Computed values

Q: What does SevenNet-0 (machine-learned potential) give for CoNiAg [P3m1, No. 156]?
A: The mean atomic volume is 13.3 A^3/atom.

Q: What does GGA-PBEsol give for Si5Ge6C [Pm, No. 6]?
A: The mean atomic volume is 19.5 A^3/atom.